Simulation summary

Ca2Sb [I4/mmm] was studied in PBEsol, where its second-order elastic constant C44 equals 24.26 GPa, its ν_VRH equals 0.205, its longitudinal acoustic velocity (polycrystalline average) equals 4.476 km s⁻¹, its polycrystalline transverse sound velocity equals 2.726 km s⁻¹ and its Debye temperature (elastic) equals 286.9 K.

Within MACE-MPA-0 (machine-learned potential), Cu3PO4F3 [R3] is found to have a second-order elastic constant C44 of 6.45 GPa, a ν_VRH of 0.356, a longitudinal acoustic velocity (polycrystalline average) of 3.657 km s⁻¹, a polycrystalline transverse sound velocity of 1.728 km s⁻¹ and a Debye temperature (elastic) of 232.5 K.

wurtzite CdS was studied in SevenNet-0+D3(BJ) (machine-learned potential), where its second-order elastic constant C44 equals 11.50 GPa, its ν_VRH equals 0.396, its longitudinal acoustic velocity (polycrystalline average) equals 4.021 km s⁻¹, its polycrystalline transverse sound velocity equals 1.669 km s⁻¹ and its Debye temperature (elastic) equals 191.4 K. Measurements on it find a C44 of 15.04 GPa (wurtzite), a Poisson's ratio of 0.38, a longitudinal speed of sound of 4500 m/s (hexagonal, point group 6mm, single crystal, extensional mode), a transverse speed of sound of 1800 m/s, or 1.8 km/s (hexagonal, point group 6mm, single crystal, shear mode) and a Debye temperature of 219 K (wurtzite, 0 K).

tetragonal Sr2HfTaO6 [P4/mmm, tetragonal] was studied in MACE-MPA-0 (machine-learned potential), where its second-order elastic constant C44 equals 60.07 GPa.